PBE gives AlB2-type Ga2Ca (11-20) (space group P6/mmm, No. 191) (t_film = 10.8 Å) a surface energy of 0.97 J m-2. PBEsol predicts that the (110) surface of RuRhGa2 (space group Fm-3m) (8.5 Å film) has a surface energy of 1.93 J m-2. rSCAN gives the (11-20) surface of HfSe (space group P-6m2) (8.7 Å film) a WF of 3.63 eV. PBEsol predicts that a neutral Ti-on-Hf antisite defect in Ti2Hf2CN3 (space group R-3m, No. 166) (supercell of 32 atoms) has a density of states N(E) averaged over approximately EF ± 0.4 eV of 0.315 states/eV per atom. LDA gives a neutral missing Pb atom in α-PbO2 (space group Pbcn, No. 60) (supercell of 24 atoms) a calculated HOMO-LUMO gap of 0.000 eV. PBEsol gives a free-standing 2D crystal of ZrHf2S6 an a-axis length of 3.613 Å, a b of 18.78 Å and a height difference Δz between the highest and lowest atoms of 2.896 Å. LDA predicts that Nb2CP MAX phase (11-20) (t_film = 8.2 Å) (remark: doubtful: it includes the strain energy of another functional's geometry) has a surface energy of 2.88 J m-2. SCAN predicts that S-site Sb (next to 2 Sn and 1 Zr) in Sn3ZrS8 (space group R-3m, No. 166) (3.12% Sb substitution) has a highest spin moment of any atom of 0.267 Bohr magnetons. LDA predicts that GaLiAsI (space group R3m, No. 160) has a me* of 0.06 m0. PBEsol predicts that Li2O (space group Fm-3m) has a speed of sound (longitudinal, polycrystalline) of 9.348 km s⁻¹, a vt (polycrystal) of 5.894 km s⁻¹ and a θD^el of 964.1 K. PBE predicts that Sr3CaHg2Sn2 (space group P-4m2) (remark: doubtful: the gap is so narrow that the bands may be inverted) has a hole conductivity effective mass (directional harmonic mean) of 0.059 m0. r2SCAN gives Nb-site W (site 1 of 3) in ordered Ta0.5Nb0.5P (space group Cm, No. 8) (substitution level 1/9) a density of states N(E) averaged over approximately EF ± 0.4 eV of 0.206 states/eV per atom. PBE+D3(BJ) gives C-site N in ordered Si1.5Ge0.5C (space group Imm2, No. 44) (10% N substitution) a density of states N(E) averaged over approximately EF ± 0.4 eV of 0.095 states/eV per atom. PBE+D3 predicts that AlIn4P2As3 (100) (space group I-4m2, No. 119) (t_film = 8.4 Å) has an ionisation energy of 5.05 eV. PET-OMat-S (machine-learned potential) predicts that Th-site Ba in AuTh (space group Cmcm, No. 63) (substitution level 1/12) has a substitution energy of 0.81 eV. LAK gives the (100) surface of In3AsSb2 (space group I-4m2) (4.5 Å film) (remark: doubtful: it includes the strain energy of another functional's geometry) a surface energy of 0.37 J m-2.